First-principles data

Crystal; Functional; Remark; Em of the substitutional Ni–Cu vacancy pair along [001] [eV]
intergranular diffusion of Ni along the Σ5 (210)[001] symmetrical tilt boundary in fcc Cu; RPBE; "the same calculation in r2SCAN missed its lab check; may depend on the cell's width"; 0.41